Calculated properties

We ran r2SCAN on orthorhombic AgBaSScSe2 (space group Cmcm, No. 63) and found that its 4d-projected electron count per Ag site in the occupied bands is 9.7, its occupied Ag 4d band center relative to the valence band maximum is -4.05 eV, its 5p-projected electron count per Ba site in the occupied bands is 6.0, its occupied Ba 5p band center relative to the valence band maximum is -12.95 eV, its 3d-projected electron count per Sc site in the occupied bands is 1.6 and its 4p-projected electron count per Se site in the occupied bands is 5.0.
We ran r2SCAN+rVV10 on rhombohedral CaCl6K4 (space group R-3c, No. 167) and found that its shortest Ca–Cl distance is 2.70 angstrom and its shortest K–Cl distance is 3.08 angstrom.
When rhombohedral GaRu4ScZr2 (space group R-3m, No. 166) is calculated with r2SCAN, the mean net atomic charge of Sc from Bader analysis is 1.51 e, the mean net atomic charge of Zr from Bader analysis is 1.54 e, the mean net atomic charge of Ru from Bader analysis is -1.20 e and the mean net atomic charge of Ga from Bader analysis is 0.21 e.
We ran r2SCAN+rVV10 on Zn5Te4S (space group Imm2) and found that its effective mass of holes in the a direction is 0.15 m_0, its m_h* along c is 0.63 m_0 and its hole effective mass along b is 23 m_0.
When rhombohedral ordered NaSn0.5Ge0.5Br3 (space group R3, No. 146) is calculated with r2SCAN+rVV10, the electron effective mass m_n* (density of states) is 4.0 m_0, the effective DOS N_c (T = 300 K) is 2e+20 cm^-3, the gap to the next-higher conduction band is 0.00 eV, the effective mass of holes is 0.65 m_0, the hole density-of-states effective mass is 0.62 m_0 and the effective valence band density of states (300 K) is 1.2e+19 cm^-3.
We ran r2SCAN+rVV10 on monoclinic Li2TeO3 (lithium tellurite) (space group C2/c, No. 15) and found that its elastic stiffness C46 is -2.9 GPa.
We ran r2SCAN on tetragonal Mg4Pd15Sn (space group P4/mmm, No. 123) and found that its V_zz(Sn) is -0.73 ×10²¹ V/m² and its Sn-site field-gradient asymmetry parameter is 0.00.
We ran r2SCAN+rVV10 on triclinic C18H14N2O3S (space group P-1, No. 2) and found that its average atomic basin volume of carbon from Bader analysis is 10.4 Å³, its average atomic basin volume of hydrogen from Bader analysis is 6.4 Å³, its average atomic basin volume of oxygen from Bader analysis is 17.0 Å³, its average atomic basin volume of nitrogen from Bader analysis is 10.1 Å³ and its average atomic basin volume of sulfur from Bader analysis is 5.7 Å³.